Calculated properties

We ran r2SCAN+rVV10 on triclinic Tl2HgGeCl6 (space group P-1, triclinic) and found that its avg. Bader charge (Tl) is 0.79 e, its avg. Bader charge (Hg) is 0.94 e, its avg. Bader charge (Ge) is 1.21 e and its avg. Bader charge (Cl) is -0.62 e.

We ran r²SCAN on triclinic Ga7Al3 (space group P-1, triclinic) and found that its 450 nm reflectance is 88 %, its 550 nm reflectance is 87 %, its 633 nm reflectance is 87 % and its 650 nm reflectance is 87 %.

We ran r2SCAN+U on trigonal LiVMoF6 (space group P-31c, trigonal) and found that its energy above the convex hull is 3 meV per atom and its calculated density is 4.24 g/cm^3.

When KNiH9C2O10 (space group P-1) is calculated with r2SCAN+U, the number of electrons in occupied 2p states per C atom is 1.4, the band center ε_2p − E_VBM of occupied C states is -6.04 eV, the number of electrons in occupied 2p states per O atom is 4.9 and the band center ε_2p − E_VBM of occupied O states is -3.88 eV.

We ran r²SCAN on tetragonal K2AgAsO4 (space group I-4, tetragonal) and found that its splitting of the top two valence bands is 0.76 eV.

When orthorhombic Mg7Ga5Sn (space group Imm2, orthorhombic) is calculated with r²SCAN, the nearest-neighbour Ga–Ga distance is 2.72 Å, the Mg–Ga nearest-neighbor distance is 2.78 Å, the nearest-neighbour Mg–Mg distance is 2.98 Å and the Mg–Sn nearest-neighbor distance is 3.05 Å.

We ran r²SCAN on orthorhombic TbFe6Sn6 (space group Cmcm, orthorhombic) and found that its 5d-projected local density of states at the Fermi level per eV per terbium atom is 0.52, its 3d-projected local density of states at the Fermi level per eV per iron atom is 0.47, its 5s-projected local density of states at the Fermi level per eV per tin atom is 0.033 and its 5p-projected local density of states at the Fermi level per eV per tin atom is 0.15.

When tetragonal LaAs2 (space group I41/amd, tetragonal) is calculated with r²SCAN, the average interband dielectric loss factor ε″ over the 800–2500 nm band is 22.